{"formula": "CCN adsorbed on the Al/Co-terminated CoAl(110) surface", "xc": "rev-vdW-DF2", "net Bader charge on the adsorbate [e]": -1.02, "work function change on adsorption (one adsorbate per 0.91 nm²) [eV]": 0.98, "highest harmonic wavenumber of the adsorbate [cm-1]": 2121}
{"formula": "gas-phase dissociative electron attachment e⁻ + B(OMe)3 → B(OMe)2 + OCH3⁻", "xc": "B2GP-PLYP-D3(BJ)//ωB97X-D3(BJ)", "remark": "not checked against measurements", "thermochemical threshold energy at 0 K [eV]": 4.22}
{"formula": "BN", "sg": "F-43m", "case": "Si on N's site at the intrinsic stacking fault on (111), charge -1", "xc": "r2SCAN", "Bader charge of Si (on the site nearest the fault plane) [e]": 2.65, "distance from Si to its nearest atom (on the site nearest the fault plane) [Å]": 1.789, "Bader charge of Si (far from the fault) [e]": 2.67, "distance from Si to its nearest atom (far from the fault) [Å]": 1.785}
{"formula": "amorphous Al2O3 with 7.2 OH per nm²", "case": "tetrakis(dimethylamido)hafnium adsorbed on a full inhibitor layer of acetylacetone (enol) (bound by Hacac + OH* → C5H7O2* + H2O; 3.6 per nm²), less one molecule per cell,, 1.11 nm² cell, gas at 10 Pa", "xc": "transition-state theory on rev-vdW-DF2//r2SCAN+rVV10", "remark": "not checked against measurements; one patch of a glass that a learned potential made; the slab has a lower form; with estimated vibrations", "log10 of the equilibrium fractional coverage by the intact molecule, ignoring reactions (250 °C)": -10.2}
{"formula": "dissociative electron attachment to gas-phase MoCl(NH2) forming NH2⁻ and MoCl", "xc": "ωB97M-V//ωB97X-D3(BJ)", "remark": "not checked against measurements", "thermochemical threshold energy at 0 K [eV]": 2.69}
{"formula": "splitting of adsorbed RuF into ruthenium and fluorine adatoms on the (0001) face of ruthenium already covered with 3.9 carbon atoms per square nanometer", "case": "surface cell area 1.02 nm²", "xc": "harmonic transition-state theory on r2SCAN+rVV10//rev-vdW-DF2", "remark": "the same calculation in rev-vdW-DF2 missed its lab check on clean surfaces' barriers; the search may have missed a lower arrangement of the layer", "log10 of the forward rate constant in s⁻¹ (200 °C)": 1.1, "log10 of the forward rate constant in s⁻¹ (300 °C)": 3.1, "log10 of the forward rate constant in s⁻¹ (400 °C)": 4.5, "log10 of the backward rate constant in s⁻¹ (300 °C, per site at unit coverages)": 11.2}
{"formula": "Al(CH3)Cp adsorbed on Al/Ni-terminated NiAl(110)", "xc": "optB88-vdW//rev-vdW-DF2", "remark": "the same calculation in rev-vdW-DF2 missed its lab check", "formation energy (against Al(s), CH4(g) and H2(g)) [eV]": 5.07}
{"formula": "gas-phase dissociation InMeF → InF + CH3", "xc": "B2GP-PLYP-D3(BJ)//ωB97X-D3(BJ)", "remark": "not checked against measurements", "bond dissociation energy at 0 K [eV]": 0.41}
{"formula": "surface-hydroxylated hexagonal La2O3(0001) with a rearranged, OH-bearing structure, after adsorption of 3.3 × 10¹⁴ HF molecules/cm²", "case": "1.20 nm² surface cell", "xc": "r2SCAN+rVV10", "remark": "a rebuilt layer, which a real surface needn't reach", "mean Bader charge (added F bonded to 2 La) [e]": -0.83, "mean F-La bond length (added F bonded to 2 La) [Å]": 2.470}
{"formula": "silicon (100) surface in the 2×1 reconstruction with one fluorine atom at each end of every dimer", "case": "etch step (*Si)2(*SiF)CF + HF(g) → (*Si)2CHF + *SiF2 (HF breaking the C-Si dimer bond; C in place of the reacting Si atom), 1.18 nm² surface cell", "xc": "RPBE//r2SCAN+rVV10", "remark": "not checked against measurements", "adsorption energy before reaction (negative if bound) [eV]": 0.16, "reaction energy (from the separated reactants to the product) [eV]": -1.83}
{"formula": "low-density amorphous SiO2", "case": "one triplet O2 molecule, lowest-energy solute site in one amorphous cell, centred 3.25 Å from the nearest atom of the solute-free host, minimum solute–host separation r(O–O) = 3.19 Å", "xc": "PBE0-D3(BJ) on r2SCAN+rVV10 geometries", "remark": "not checked against measurements; the glass is a bond-switching model; the search can miss sites where the gas takes an electron or reacts", "solution energy (from the free gas, negative if bound) [eV]": -0.21}
{"formula": "Al(CH3CH(CH2)CH3)2Cl(ads) on Al3Ti(110) (Al termination)", "xc": "detailed balance with unit sticking on optB88-vdW//rev-vdW-DF2", "remark": "the same calculation in rev-vdW-DF2 missed its lab check on binding energies; some starts fell apart, so it may be short-lived", "log10 of the desorption rate constant in s⁻¹ (200 °C)": 3.5, "log10 of the desorption rate constant in s⁻¹ (300 °C)": 6.1, "log10 of the desorption rate constant in s⁻¹ (400 °C)": 7.9}
{"formula": "oxo-transfer reaction RhCl(CO) + N2O → RhOCl(CO) + N2 in the gas phase", "xc": "ωB97M-V//ωB97X-D3(BJ)", "Eckart tunneling factor at the highest transition state (100 °C)": 1.2, "Eckart tunneling factor at the highest transition state (200 °C)": 1.1, "Eckart tunneling factor at the highest transition state (300 °C)": 1.1, "Eckart tunneling factor at the highest transition state (400 °C)": 1.1}
{"formula": "O* on Si-terminated C54-TiSi2(111) (Si precoverage 13.2 nm⁻²)", "case": "surface cell area 1.36 nm²", "xc": "r2SCAN+rVV10//rev-vdW-DF2", "remark": "the same calculation in rev-vdW-DF2 missed its lab check on clean surfaces; the search may have missed a lower arrangement of the layer", "formation energy (against H2O(g) and H2(g)) [eV]": -0.98, "change in adsorption energy from the clean surface (positive if weaker) [eV]": 0.14}
{"formula": "beta-gallia", "sg": "C2/m, No. 12", "case": "N interstitial (N_i), μ_tot(q = 0) = 1 μB, μ_tot(q = -1) = 0 μB, q = 0 in a metastable atomic configuration", "xc": "r2SCAN", "remark": "the carrier changes its orbital on the way; the host also self-traps holes; from an extrapolated curve; such barriers missed their lab check, and real ones can be far lower", "classical capture barrier from the configuration-coordinate curves (hole capture at charge -1) [eV]": 0.07}
{"formula": "polar orthorhombic hafnium dioxide", "sg": "Pca21, No. 29", "case": "Si–Mg defect pair (Si_Hf–Mg_Hf), lowest-energy structure taken separately for each charge", "xc": "DD-r2SCAN", "remark": "the supercell may bias an open shell's anisotropy; not checked against measurements", "lowest principal value of the elastic dipole (positive if it expands the crystal) (charge -3, Fermi level at the valence band top) [eV]": 4.3, "middle principal value of the elastic dipole (positive if it expands the crystal) (charge -3, Fermi level at the valence band top) [eV]": 11.6, "highest principal value of the elastic dipole (positive if it expands the crystal) (charge -3, Fermi level at the valence band top) [eV]": 15.4}
{"formula": "gaseous SiCl(NMe2)", "case": "name: chloro(dimethylamido)silicon", "xc": "r2SCAN-D4//ωB97X-D3(BJ)", "remark": "not checked against measurements", "vertical ionization energy [eV]": 8.80, "adiabatic ionization energy [eV]": 8.31, "adiabatic electron affinity [eV]": 0.37, "anion vertical detachment energy [eV]": 1.31}
{"formula": "nitrogen substituting for oxygen in amorphous indium gallium oxide with In:Ga = 2:1", "case": "averaged over sites, EF = CBM, ½N2 and ½O2 references", "xc": "DD-PBE0", "remark": "a learned potential made the glass; not checked against measurements, and a related check on crystals missed", "formation energy (charge +1) [eV]": 5.55, "formation energy (charge -1) [eV]": 3.78}
{"formula": "breaking of the Si–Ge bond in the SiGe model compound Si(GeH3)(OH)2-GeH3 by HF combined with ethanoic acid under aqueous conditions", "case": "microsolvated by 3 additional H2O, c(preassociated etchant) = 1 mol/L, associative path", "xc": "ωB97M-V/SMD//B3LYP-D4", "remark": "this method missed its lab check; the change with temperature is unreliable; ωB97M-V's barriers for Ge and SiGe are far above those from measured etch rates", "Gibbs energy barrier at 80 °C (largest rise from the reactants or any minimum reached first) [kJ/mol]": 63.4, "log10 of the Eyring rate per bond in s⁻¹ (80 °C, 1 mol/L of preassociated etchant)": 3.5}
{"formula": "rhodium monosilicide (RhSi)", "sg": "Pnma, No. 62", "case": "no grain boundaries, completely diffuse surface scattering, orientation average", "xc": "PBEsol + a Boltzmann size-effect model", "remark": "not checked against measurements; its bulk resistivity comes from a calculation that missed its lab check", "square-wire resistivity at 295 K (5 nm wide) [μΩ cm]": 248, "square-wire resistivity at 295 K (10 nm wide) [μΩ cm]": 183, "square-wire resistivity at 295 K (20 nm wide) [μΩ cm]": 150, "square-wire resistivity at 295 K (50 nm wide) [μΩ cm]": 132}
{"formula": "Zn/Si co-substituted wurtzite Al0.67Sc0.33N with cation-site fractions of 2.08% Zn and 2.08% Si", "case": "zero pressure, one Al30Sc16SiZnN48 SQS", "xc": "PBEsol", "longitudinal sound speed along c at open circuit [km/s]": 8.42}
{"formula": "Ru2Si", "sg": "Pnma, No. 62", "case": "freestanding 0.44-nm-thick (100)-oriented thin film, 10-atomic-layer slab, both surfaces Ru-terminated, unrelaxed spacing of 0.18 Å to the subsurface Si layer, T = 300 K, transport along [001]", "xc": "RPBE on rescaled r2SCAN geometries", "remark": "not checked against measurements; functionals differ widely on its moments", "ballistic conductance per width (Fermi level shifted by -0.2 eV) [G₀/nm]": 3.08, "ballistic conductance per width (Fermi level shifted by -0.1 eV) [G₀/nm]": 2.95, "ballistic conductance per width (Fermi level shifted by +0.1 eV) [G₀/nm]": 2.37, "ballistic conductance per width (Fermi level shifted by +0.2 eV) [G₀/nm]": 2.66}
{"formula": "CH3I on unpassivated, bare Cu(111)", "case": "coverage 1.14 × 10¹⁴ cm⁻², molecular state", "xc": "RPBE", "remark": "the same calculation in r2SCAN+rVV10 missed its lab check", "adsorption energy (negative if bound) [eV]": -0.03}
{"formula": "amorphous oxide of In and Zn in the atomic ratio 1:3", "case": "O atom (bonded to 1 In and 3 Zn; to 1 In and 4 Zn without the defect; 3.22 Å from the defect) at an O vacancy (charge +2; the missing O was bonded to 2 In and 2 Zn; nearest metals In at 1.6 Å, Zn at 2.8 Å, In at 2.8 Å, Zn at 3.2 Å and Zn at 3.2 Å)", "xc": "HSE06 on r2SCAN geometries", "remark": "such values missed their lab check; a learned potential made the glass; includes a lasting rearrangement of the glass", "quadrupole coupling C_Q of ¹⁷O [MHz]": -2.38}
{"formula": "a-InGaZnO4 obtained at a quenching rate of 270 K ps⁻¹", "case": "O atom (bonded to 1 Ga and 2 Zn; 3.31 Å from the defect) at an O vacancy (charge +2; the missing O was bonded to 1 Ga and 2 Zn; nearest metals Ga at 2.0 Å, Ga at 3.0 Å, Zn at 3.0 Å, Zn at 3.0 Å and Ga at 3.1 Å)", "xc": "LAK on r2SCAN geometries", "remark": "such values missed their lab check; a learned potential made the glass; includes a lasting rearrangement of the glass", "quadrupole coupling C_Q of ¹⁷O [MHz]": 5.35}
{"formula": "tetragonal barium titanium oxide", "case": "In atom occupying a Ba lattice site (In_Ba)", "xc": "r2SCAN", "remark": "the perfect host is probably unstable at 0 K", "unpaired electrons (charge +1)": 0.0, "unpaired electrons (charge 0)": 1, "unpaired electrons (charge -1)": 0.0, "local moment on the In atom (charge 0, in its PAW sphere) [μB]": 0.44}
{"formula": "zinc-blende gallium(III) phosphide", "sg": "F-43m, No. 216", "case": "W atom occupying a Ga lattice site (W_Ga), charge state +1, 2 unpaired electrons, free-carrier scattering neglected, defect concentration 1 × 10²⁰ cm⁻³", "xc": "PBEsol (partly with r2SCAN force constants) + T-matrix and Boltzmann transport", "remark": "the same calculation in r2SCAN missed its lab check on dopants that give free carriers; the defect's scattering is probably a little low; leaves out scattering by the defect's spin or reorientation; from a small supercell, whose images affect the defect strongly", "reduction of the lattice thermal conductivity at 300 K [%]": 66, "added thermal resistivity at 300 K [m K/kW]": 20}
{"formula": "Cl at the Σ9 (221)[1-10] symmetric tilt grain boundary in bcc Mo", "case": "substituting on the most open Mo site, one solute atom per 0.89 nm²", "xc": "r2SCAN", "remark": "this method missed its lab check; the solute relaxes over 1 Å off that site", "segregation energy from a substitutional site in bulk Mo (negative if bound) [eV]": -2.00}
{"formula": "wurtzite AlN with Ca on 8.33% of the cation sites and Zr on 8.33% of the cation sites", "case": "(0001) film at +3% biaxial strain, one quasi-random Al40Ca4Zr4N48 cell", "xc": "r2SCAN+rVV10", "effective coordination number of Al": 3.9, "mean bond length of Al [Å]": 1.926, "effective coordination number of Ca": 4.2, "mean bond length of Ca [Å]": 2.293, "effective coordination number of Zr": 4.1, "mean bond length of Zr [Å]": 2.096}
{"formula": "Cl_O defect in a-In-Ga-Zn-O with a cation ratio of In:Ga:Zn = 1:4:1", "case": "at the oxygen site whose three bonds to gallium measured 1.83, 1.92 and 2.15 Å before defect formation", "xc": "HISS", "remark": "a learned potential made the glass; not checked against measurements; one site in one model; includes a lasting rearrangement of the glass", "transition level below conduction band (+1/-1) [eV]": -0.40}
{"formula": "unimolecular decomposition of CHF2CH2(g) to C2H3F(g) and F(g)", "case": "parent molecule: 2,2-difluoroethyl radical", "xc": "ωB97M-V//ωB97X-D3(BJ)", "remark": "not checked against measurements", "bond dissociation energy at 0 K [eV]": 2.27}
{"formula": "shorted capacitor of wurtzite Al0.67Sc0.33N (0001) on Pt(111) and under Ti-ended TiN(111)", "case": "8 cation planes thick, ordered alloy with zigzag chains of the rarer cation, fcc Pt and rock-salt TiN strained to fit the film, abrupt single-domain model, polarized away from the top interface", "xc": "LDA on r2SCAN+rVV10 geometries", "remark": "not checked against measurements; the top electrode is strained by up to 5.6%", "out-of-plane electric field in the film (negative if it opposes the polarization) [MV/cm]": 7.8}